HSE predicts that NaCu3VS4 (space group P-43m) has a calculated electronic band gap of 1.1 eV.
r²SCAN+rVV10 gives monoclinic Hg-In-Bi compound Hg<sub>2</sub>InBi<sub>5</sub> (space group No. 8) a calculated electronic band gap of 0.0 eV.